DFT results

We ran HSE06 on r²SCAN+rVV10 geometries on a stack of MoS2, MoS2 and WS2 (bottom to top) in AbA CaC BcB stacking (sites lettered from the bottom, anions in capitals, strained to a common lattice) (remark: not checked against measurements) and found that its share of the CBM partial charge density in layer 2 from the bottom is 100 % and its share of the CBM partial charge density in layer 3 from the bottom is 0.00 %.
We ran rev-vdW-DF2 with spin-orbit coupling on a stack of WSe2, MoSe2 and WSe2 (bottom to top) in AbA BcB CbC stacking (sites lettered from the bottom, anions in capitals, strained to a common lattice) (remark: not checked against measurements) and found that its share of the CBM partial charge density in layer 2 from the bottom is 59 % and its share of the CBM partial charge density in layer 3 from the bottom is 11 %.